Simulation summary

DFT-PBEsol predicts that Pb3 S1 Se2 (P-3m1, No. 164) (remark: without LO-TO splitting) has a highest zone-center phonon frequency of 200 cm-1.

DFT-HSE06 predicts that Cl6 K1 Li1 Pd1 (P312, No. 149) (-0.8% biaxial strain in the (11-20) plane) has a theoretical smallest direct gap of 2.752 eV.

r2SCAN+D3(BJ)-ATM gives Ba1 F6 Si1 (R-3, No. 148) a mean electron effective mass of 0.64 m_e.

DFT-r2SCAN gives Sc4In2AlN7 (R3m) a hole mass (harmonic mean over directions) of 0.543 m_e.

DFT-HSE06 predicts that Sc2SeS (R-3m) has an elastic Debye temperature of 404.8 K.

DFT-PBEsol predicts that Ba1 Bi2 Cu2 (P4/nmm, No. 129) (remark: doubtful) has a density of states within about 0.2 eV of the Fermi level of 0.367 states/eV per atom.

rVV10 gives 1T-TaS2 (P-3m1) (+3.6% uniaxial strain along [11-20], other dimensions held) a lowest optical phonon at the zone centre (negative if imaginary) of 188.7 cm⁻¹.

DFT-PBEsol gives Au1 Ta3 Zn2 (P4/mmm, No. 123) a theoretical band gap of 0.00 eV.

DFT-HSE06 predicts that IrAgCuGa (F-43m) (remark: without LO-TO splitting) has a highest zone-center phonon frequency of 193 cm-1.

DFT (LDA) gives Au1 Ti1 Zn2 (F-43m, No. 216) (on the lattice of TiPdZn2) a theoretical band gap of 0.00 eV.

DFT-PBEsol gives Ga2AlBN4 (P-42m) a theoretical band gap of 2.90 eV.

DFT-r2SCAN predicts that CaAg (Cmcm) (on the lattice of YAg) (remark: without LO-TO splitting) has a highest zone-center phonon frequency of 202 cm-1.

vdW-DF-cx gives O1 Sc2 (P-3m1, No. 164) a volume of 15.3 Å³/atom.

rVV10 predicts that Hf3GeO8 (I-42m) has a theoretical band gap of 4.63 eV.

DFT-PBEsol predicts that Au1 Co1 P2 Sr2 (P-6m2, No. 187) (remark: doubtful) has a spin polarisation near the Fermi level of -59.70 % and a largest spin moment on one atom of 1.037 μB.

DFT-r2SCAN predicts that Ru2 V1 Zn1 (Fm-3m, No. 225) (at 10 GPa) has a volume of 12.8 Å³/atom.

optB88-vdW predicts that La6As2SbBi3 (C2/m) (at 6 GPa) has a density of states within about 0.4 eV of the Fermi level of 0.221 states/eV per atom.

rMS-RPBEl predicts that Sc2 Se1 (I4/mmm, No. 139) has a density of states within about 0.2 eV of the Fermi level of 0.790 states/eV per atom.

PET-OMat-S (machine-learned potential) gives half-Heusler ZrPdGe a longitudinal speed of sound in a polycrystal of 5.011 km/s, a transverse speed of sound in a polycrystal of 2.568 km/s and an elastic Debye temperature of 317.7 K.

SCAN+rVV10 gives Ca1 Pt2 Ti1 Y1 (I-4m2, No. 119) a formation energy of -0.96 eV/atom.

DFT-r2SCAN gives Ga2 S1 Se1 Te2 Zn1 (P1, No. 1) (-1.6% biaxial strain in the (100) plane) a volume of 26.2 Å³/atom.

GFN1-xTB (tight binding) predicts that Be1 Se1 (P-3m1, No. 164) has a volume of 19.2 Å³/atom.

PET-OMat-S (machine-learned potential) gives Ga4 Mg1 Pt2 Sr1 (Amm2, No. 38) a lowest optical phonon at the zone centre (negative if imaginary) of 50.18 cm⁻¹.

DFT-r2SCAN gives Cr1 Hf1 N1 (P4/nmm, No. 129) a volume of 11.8 Å³/atom.

rigid-ion Morse (force field) predicts that MgO (P3m1) has a lowest optical phonon at the zone centre (negative if imaginary) of 77.45 cm⁻¹.

LAK predicts that Ag5 W1 (R32, No. 155) (remark: doubtful: the cells may be in different spin or electronic states, so their differences needn't come from the stated change) has a density of states within about 0.2 eV of the Fermi level of 0.839 states/eV per atom.

DFT-r2SCAN predicts that Al4 Ni1 Ti1 (Amm2, No. 38) has a phonon-limited resistivity at 300 K of 22.8 μΩ cm.

DFT-r2SCAN gives ordered La3PSe1.5S0.5 (C2, No. 5) a lowest optical phonon at the zone centre (negative if imaginary) of 81.99 cm⁻¹.

r2SCANh gives ordered Cd0.75Zn0.25Se (Amm2, No. 38) (+1.2% shear strain between [010] and [100]) a theoretical band gap of 1.65 eV.

DFT-r2SCAN gives Cu2 S1 Te2 (C2/m, No. 12) a shortest distance from S to its first shell of neighbours of 2.262 Å and a longest distance from S to its first shell of neighbours of 2.525 Å.

DFT-PBEsol predicts that Li2 O1 (P42/mnm, No. 136) (-2.4% biaxial strain in the (110) plane) has a static dielectric constant of 7.3. As measured, unstrained Li2 O1 (Fm-3m) has a static permittivity of 8.1 (single crystal, 298 K).

r2SCAN+D3(BJ) gives ordered Mg0.5Zn0.5Se (R-3m, No. 166) (remark: doubtful) a hole mass (harmonic mean over directions) of 0.567 m_e.